TASK on r2SCAN geometries predicts that the P6₃mc phase of InN with 1.39% of its nitrogen atoms replaced by selenium (4.5×10²⁰ cm⁻³) (periodic array of neutral dopants, at the undoped r2SCAN lattice, no spin-orbit coupling) (remark: not checked against measurements) has a shift of the valence band edge on doping (aligned at the host's cores) of -0.019 eV, a spectral weight kept by the valence band edge of 99 %, a share of the valence band edge on Se of 0.4 %, a shift of the conduction band edge on doping (aligned at the host's cores) of -0.018 eV, a spectral weight kept by the conduction band edge of 99 % and a share of the conduction band edge on Se of 0.4 %. r2SCAN gives an O atom (neighbours Zn at 1.87 Å (which has 3 O), Zn at 1.89 Å (4 O), Zn at 1.89 Å (4 O), Zn at 2.20 Å (5 O); 3.66 Å from the defect) at an O vacancy (charge +2; the missing O was bonded to 4 Zn; nearest metals Zn at 2.3 Å, Zn at 2.4 Å, Zn at 2.6 Å, Zn at 3.3 Å and Zn at 3.4 Å) in a-GaZnO (Ga:Zn = 1:5) (remark: not checked against measurements; a learned potential made the glass; without the cell's charged background, about 0.2 eV higher per unit of positive charge; with the core hole its sign may differ) an initial-state O 1s binding-energy shift (relative to its element's mean in the defect-free film) of 0.53 eV and an initial-state O 1s binding-energy shift (relative to the same atom without the defect) of 0.58 eV. HSE06 predicts that an Y–Hf defect pair (Y(La)–Hf(La)) in hexagonal La₂O₃ (in its lowest form at each charge) (remark: not checked against measurements) has a lowest principal value of the elastic dipole (positive if it expands the crystal) (charge +1, Fermi level at the valence band top) of -12.6 eV, a middle principal value of the elastic dipole (positive if it expands the crystal) (charge +1, Fermi level at the valence band top) of -11.5 eV and a highest principal value of the elastic dipole (positive if it expands the crystal) (charge +1, Fermi level at the valence band top) of -2.8 eV. r2SCAN+rVV10 gives a shorted capacitor of wurtzite AlN (0001) between W(110) electrodes (8 cation planes thick, bcc W strained to fit the film, abrupt single-domain model, polarized from bottom to top, with one N vacancy in the layer of cation plane 6 from the bottom, one per 42 Å², neutral cell, planes counted from the interface that the polarization points away from) (remark: not checked against measurements) a density of states at the Fermi level in cation plane 1 of 0.012 per eV per cation, a density of states at the Fermi level in cation plane 2 of 0.00099 per eV per cation, a density of states at the Fermi level in cation plane 3 of 0.00012 per eV per cation, a density of states at the Fermi level in cation plane 4 of 3.9e-05 per eV per cation, a density of states at the Fermi level in cation plane 5 of 0.00014 per eV per cation and a density of states at the Fermi level in cation plane 6 of 0.00067 per eV per cation. HSE06 gives an O vacancy holding one H (charge 0; as H on metal; the missing O was bonded to 2 In and 1 Ga; nearest metals Ga at 2.0 Å, In at 2.0 Å, In at 2.1 Å, In at 3.7 Å and Ga at 3.7 Å) in a-InGaO (In:Ga = 1:1) (remark: not checked against measurements; a learned potential made the glass; it may ionize in a larger cell) an energy relative to the mean of the two neighbouring charge states (positive if this form is never stable) of 0.73 eV. DLPNO-CCSD(T)/CBS//B3LYP-D4 plus ωB97M-V/SMD solvation predicts that the aqueous oxidation of the Si-Si bond of Si(SiH3)(OH)2-SiH3 (a cluster model of silicon) by HOCl (3 further explicit waters, etchant at 1 mol/L, one-step oxidation) (remark: this method missed its lab check) has a Gibbs energy of the reactant complex relative to the separated reactants (25 °C) of 23.6 kJ/mol, a Gibbs energy of the transition state relative to the separated reactants (2 Si-O bonds form, Si-Si breaks, O-Cl breaks and 2 H transfers, 25 °C) of 84.3 kJ/mol and a Gibbs energy of the product complex relative to the separated reactants (25 °C) of -461.7 kJ/mol. LAK on r2SCAN geometries gives InAlP2 (P-4m2) with Ge on 3.12% of the In sites (3.4×10²⁰ cm⁻³) (ordered alloy, periodic array of neutral dopants, at the undoped r2SCAN lattice, no spin-orbit coupling) (remark: not checked against measurements) a shift of the valence band edge on doping (aligned at the host's cores) of -0.012 eV, a spectral weight kept by the valence band edge of 99 %, a share of the valence band edge on Ge of 0.1 %, a spin splitting of the valence band edge (minority minus majority) of 0.006 eV, a shift of the conduction band edge on doping (aligned at the host's cores) of -0.033 eV and a spectral weight kept by the conduction band edge of 96 %. r2SCAN+rVV10 gives antipolar o-Hf₀.₅Zr₀.₅O₂ (Pbca) with Ce substituted at 12.5% of the cation sites (clamped to the polar phase's (111) plane at 0% biaxial strain, in its own lowest orientation, one quasi-random Hf14Zr14Ce4O64 cell) (remark: not checked against measurements) an energy relative to the polar Pca21 film of -6.1 meV per formula unit. transition-state theory on r2SCAN+rVV10 gives the reaction (O)2Zr(NMe2)2* + H2O → (O)2Zr(NMe2)(OH)* + HNMe2 (co-reactant's ligand exchange; following O-H* + Zr(NMe2)4 → O-Zr(NMe2)3* + HNMe2 and then O-H* + O-Zr(NMe2)3* → (O)2Zr(NMe2)2* + HNMe2; the grafted Zr is bonded to two O and one OH of the surface) on a-SiO₂ at a surface coverage of 4.1 OH/nm² (1.45 nm² cell) (remark: this method missed its lab check on barriers; a barrierless path may exist; one patch of a glass that a learned potential made) a log10 of the rate constant of crossing the barrier in s⁻¹ (from the adsorbed state, 100 °C) of 9.4, a log10 of the rate constant of crossing the barrier in s⁻¹ (from the adsorbed state, 200 °C) of 10.1, a log10 of the rate constant of crossing the barrier in s⁻¹ (from the adsorbed state, 300 °C) of 10.6 and a log10 of the rate constant of crossing the barrier in s⁻¹ (from the adsorbed state, 400 °C) of 10.9. RPBE on r2SCAN+rVV10 geometries predicts that (0001)-oriented wurtzite AlN between short-circuited (110)-oriented MoSi₂ electrodes (8 cation planes thick, tetragonal MoSi2 strained to fit the film, abrupt single-domain model, polarized from bottom to top, with one N vacancy in the outermost layer at the top interface, one per 75 Å², neutral cell) (remark: not checked against measurements; an electrode reconstructed) has a vacancy formation energy (relative to N2 at 0 K, uncorrected) of 2.56 eV. HSE06-D3(BJ)//r2SCAN+rVV10 gives the reaction Ba(CO)* + 2 F* → Ba vacancy + BaF2(CO)(g) at a top Ba atom (originally bonded to 7 F) on BaF2(111) (1.48 nm² cell) (remark: not checked against measurements) a desorption energy of the etch product of 5.86 eV. RPBE//rev-vdW-DF2 gives CH2CHCH(CH2)O adsorbed on Ir(100) (remark: the same calculation in rev-vdW-DF2 missed its lab check) a formation energy (against CH4(g), H2O(g) and H2(g)) of 4.68 eV. harmonic transition-state theory on rev-vdW-DF2 gives the reaction Ti(C6H6)2* → Ti(cyclo[CCHCHCHCHCH])(C6H6)* + H* on Si-terminated C54-TiSi2(111) precovered with 1.7 C6H6 per nm² (1.82 nm² cell) (remark: this method missed its lab check on clean surfaces' barriers; the barrier may be too low, as DFT didn't follow the whole path; may be too fast, as any rise to the separated fragments isn't counted) a log10 of the forward rate constant in s⁻¹ (200 °C) of 6.9, a log10 of the forward rate constant in s⁻¹ (300 °C) of 7.8 and a log10 of the forward rate constant in s⁻¹ (400 °C) of 8.5. HSE06 (relaxed in HSE06) predicts that chlorine substituting for oxygen in amorphous gallium zinc oxide with Ga:Zn = 5:1 (at an O site originally bonded to Ga at 1.85 Å, Ga at 1.85 Å, Ga at 1.89 Å) (remark: a learned potential made the glass; not checked against measurements; one site in one model; a lower form of another sort isn't counted) has a Fermi level, counted upwards from the conduction band minimum, at which the ion takes two electrons and parts into a neutral O vacancy and a distant ion (charge +1) of -0.63 eV. ωB97M-V/SMD//B3LYP-D4 predicts that Si–Si bond breaking in SiH₃–SiH₃ by the F⁻ ion in aqueous medium, a molecular cluster model of silicon (6 further explicit waters, etchant at 1 mol/L, associative path) (remark: this method missed its lab check) has an electronic energy of the reactant complex relative to the separated reactants of -18.1 kJ/mol, an electronic energy of the first transition state relative to the separated reactants (Si-F forms) of 12.8 kJ/mol, an electronic energy of the first intermediate relative to the separated reactants (adduct) of 2.9 kJ/mol, an electronic energy of the second intermediate relative to the separated reactants (with the bond broken and a new group on the center) of 39.6 kJ/mol, an electronic energy of the third intermediate relative to the separated reactants (with the bond broken and a new group on the center) of 33.3 kJ/mol and an electronic energy of the fourth transition state relative to the separated reactants (H transfer) of 44.3 kJ/mol. DD-PBE0 on HSE06 geometries predicts that a Mg–Ga defect pair (Mg(Al)–Ga(Al)) in theta-Al₂O₃ (charge 0, spin 1/2, on the Al site with 4 O at a mean 1.77 Å and the Al site with 6 O at a mean 1.93 Å, about C1 symmetry, nucleus: Al with 4 O at 1.73 to 1.82 Å, 1.82 Å from the atom with the most spin) (remark: HSE06, which gave the structure, may spread the hole too far) has a quadrupole coupling eQVzz/h of ²⁷Al of 10.6 MHz and a net spin on the atom (in its Voronoi cell) of -0.003 electrons. G0W0@ωB97X-D3(BJ)//ωB97X-D3(BJ) predicts that gaseous MoO(acac)2 (name: bis(acetylacetonato)oxomolybdenum) (remark: not checked against measurements) has a binding energy of occupied level 7 (counted from the highest, with levels of like energy grouped) of 11.4 eV, a binding energy of occupied level 8 (counted from the highest, with levels of like energy grouped) of 11.8 eV, a binding energy of occupied level 9 (counted from the highest, with levels of like energy grouped) of 12.1 eV, a binding energy of occupied level 10 (counted from the highest, with levels of like energy grouped) of 12.1 eV, a binding energy of occupied level 11 (counted from the highest, with levels of like energy grouped) of 12.4 eV and a binding energy of occupied level 12 (counted from the highest, with levels of like energy grouped) of 12.8 eV. ωB97M-V/C-PCM//B3LYP-D4 gives the aqueous cleavage of the Ga-O bond of Ga(OH)2(H2O)-OSi(OH)3 (a cluster model of a silicate of Ga) by HF (3 further explicit waters, etchant at 1 mol/L, a path on which the metal first binds the new group) (remark: this method missed its lab check; includes the metal's uptake of water; the metal may hold too few waters; forms with a further bridge, which can be much lower, were left out) a Gibbs energy of the reactant complex relative to the separated reactants (25 °C) of -10.0 kJ/mol, a Gibbs energy of the first transition state relative to the separated reactants (Ga-F forms, 25 °C) of 18.1 kJ/mol, a Gibbs energy of the first intermediate relative to the separated reactants (with the bond whole and a new group other than water on the metal, 25 °C) of -32.7 kJ/mol, a Gibbs energy of the second transition state relative to the separated reactants (H transfer, 25 °C) of 5.4 kJ/mol, a Gibbs energy of the second intermediate relative to the separated reactants (with the bond whole and a new group other than water on the metal, 25 °C) of -20.0 kJ/mol and a Gibbs energy of the third transition state relative to the separated reactants (Ga-O breaks, 25 °C) of -5.1 kJ/mol. r2SCAN+rVV10 predicts that RP Sr₅Sn₄O₁₃ (stress-free, space group Cmc21, the ideal Ruddlesden-Popper cell's axes a ≤ b) (remark: not checked against measurements) has a mean bond angle at the anions that join octahedra of 159.2 degrees and a largest deviation of a cell angle from 90° of 0.1 degrees. r2SCAN on HSE06 geometries gives a Hf–Ca defect pair (Hf(Al)–Ca(Al)) in 2H-AlN (charge -1, spin 1/2, about C1 symmetry, nucleus: Al with 4 N at 1.89 to 1.92 Å, 2.99 Å from the atom with the most spin) a quadrupole coupling eQVzz/h of ²⁷Al of -1.75 MHz and a net spin on the atom (in its Voronoi cell) of 0.109 electrons. DD-r2SCAN predicts that a H–F defect pair (Hᵢ–F(O)) in wurtzite OZn (net spin 1 μB at charge +1 and 0 μB at charge 0) (remark: one charge is never the lowest (negative U); the pair isn't bound at some charges; one vibration describes it poorly; from an extrapolated curve; such barriers missed their lab check, and real ones can be far lower) has a classical capture barrier from the configuration-coordinate curves (hole capture at charge 0) of 0.02 eV. HSE06 ΔSCF on r2SCAN+rVV10 geometries gives a Cl atom (bonded to Ta; Cl-Ta 2.26 Å) of intact adsorbed TaCl5 on Si₀.₅Ge₀.₅(100)-(2×1):H with one H per dimer atom (coverage 0.82 per nm²) (remark: not checked against measurements; one random arrangement of the alloy) a core-level Cl 2p3/2 binding-energy shift (relative to Cl bonded to Ta in gaseous TaCl5, a mean over 5 such atoms) of -1.57 eV. RPBE//rev-vdW-DF2 gives CH₃C(CH)NC(CH₂)NC(CH₂)CH₃(ads) → CH₃C(CH)NC(CH₂)NC(CH₂)CH₂(ads) + H(ads) on Al/Cu-terminated η2-CuAl(001) in the b < c < a axis setting (remark: not checked against measurements) a reaction energy (each species adsorbed separately) of 0.70 eV. LDA predicts that Y:HfO₂ in the antipolar Pbca phase, 6.25 cation% Y, with compensating V_O on 1.56% of O sites (clamped to the polar phase's (001) plane at -1% biaxial strain, in its own lowest orientation, one quasi-random Hf30Y2O63 cell) (remark: not checked against measurements) has a shortest edge of the pseudocubic cell of 4.943 Å, a middle edge of the pseudocubic cell of 5.055 Å and a longest edge of the pseudocubic cell of 5.142 Å. r2SCAN gives an O atom (bonded to 2 In and 1 Ga; 3.45 Å from the defect) at interstitial H (charge -1; as a hydroxyl; nearest metals Zn at 2.6 Å, In at 2.7 Å, Ga at 2.8 Å, Zn at 2.8 Å and In at 2.8 Å) in amorphous 5:1:6 indium-gallium-zinc oxide (remark: not checked against measurements; a learned potential made the glass; it may ionize in a larger cell; metals trap two of the electrons, and in HSE06 such forms are almost never as stable as charge +1; without the cell's charged background, about 0.2 eV higher per unit of positive charge; with the core hole its sign may differ) an initial-state O 1s binding-energy shift (relative to its element's mean in the defect-free film) of -0.03 eV and an initial-state O 1s binding-energy shift (relative to the same atom without the defect) of -0.10 eV. harmonic transition-state theory on optB88-vdW//rev-vdW-DF2 gives NiCl₂* → NiCl* + Cl* on H-precovered, Si-terminated NiSi₂(111) (7.8 H/nm²) (1.15 nm² cell) (remark: the same calculation in rev-vdW-DF2 missed its lab check on clean surfaces' barriers; the layer rearranges into a higher form than its reference, and a lower one may exist; it may split as it lands) a log10 of the forward rate constant in s⁻¹ (200 °C) of 7.0, a log10 of the forward rate constant in s⁻¹ (300 °C) of 7.9 and a log10 of the forward rate constant in s⁻¹ (400 °C) of 8.6. LAK on r2SCAN geometries gives an O atom (bonded to 1 Ga and 2 Zn; 3.09 Å from the defect) at interstitial H (charge -1; as a hydroxyl; nearest metals Zn at 2.4 Å, Zn at 2.5 Å, Ga at 2.6 Å, Zn at 2.7 Å and Ga at 3.2 Å) in a-GaZnO (Ga:Zn = 1:2) (remark: such values missed their lab check; a learned potential made the glass; the structure isn't a minimum in HSE06; metals trap two of the electrons, and in HSE06 such forms are almost never as stable as charge +1; includes a lasting rearrangement of the glass) a quadrupole coupling C_Q of ¹⁷O of 3.00 MHz. HSE06 gives an O vacancy holding one H in amorphous In-Y oxide (In:Y = 5:1) (remark: a learned potential made the glass; not checked against measurements; in r2SCAN it would probably ionise first at some sites) a standard deviation over sites of the lowest single-hop barrier (charge +1, from H on metal to a hydroxyl) of 0.39 eV and a standard deviation over sites of the lowest single-hop barrier (charge +1, H moves among the metals) of 0.74 eV. PBE0-D3(BJ) on r2SCAN+rVV10 geometries gives the reaction Ta-N + HCl → Ta-Cl + H-N of one molecule with one Ta-N bond in amorphous Ta3N5 (at one 1.89 Å bond picked for a low transition state, with the attacked Ta bonded to 5 N, and the leaving N to 3 Ta at angles of 93° and 172° to the bond) (remark: a learned potential made the glass; the molecule splits at another bond first; the attacked bond doesn't fully break) a calculated gap of the cell at Γ (in the product) of 3.04 eV. optB86b-vdW on r2SCAN geometries gives an interstitial Mg atom (Mgᵢ) in hexagonal MoP (P6̄m2, #187) (remark: not checked against measurements) a solution energy (against bulk Mg) of 5.75 eV. r2SCAN gives an O atom (bonded to 3 In and 1 Zn; 3.73 Å from the defect) at an O vacancy with one H 3.5 Å away (charge -1; as H on metal; the missing O was bonded to 3 In and 1 Zn; the metals nearest to the vacant site are In at 1.9 Å, In at 2.2 Å, In at 2.2 Å, In at 2.4 Å and Zn at 2.9 Å) in amorphous 4:2:3 indium-gallium-zinc oxide (remark: not checked against measurements; a learned potential made the glass; it may ionize in a larger cell; metals trap two of the electrons, and in HSE06 such forms are almost never as stable as charge +1; without the cell's charged background, about 0.2 eV higher per unit of positive charge; with the core hole its sign may differ) an initial-state O 1s binding-energy shift (relative to its element's mean in the defect-free film) of -0.18 eV and an initial-state O 1s binding-energy shift (relative to the same atom without the defect) of -0.44 eV. HSE06 ΔSCF predicts that a Si atom (bonded to 4 O at 1.60 to 1.70 Å; 2.3 Å from the defect's centre; 2.4 Å into the amorphous SiO2 from the Si/SiO2 interface at the channel's lower face) at interstitial H (charge +1; 2.8 Å into the amorphous SiO2 from the SiO2/Hf0.5Zr0.5O2 interface nearest the channel's lower face) in a stack of Hf₀.₅Zr₀.₅O₂/SiO₂ on a (001)-oriented silicon substrate (remark: atoms' shifts narrowly missed their lab check; one small model of the interface; the frozen core made Si's shifts 12% too large in test molecules) has a core-level Si 2p binding-energy shift (relative to the same atom without the defect) of 1.00 eV.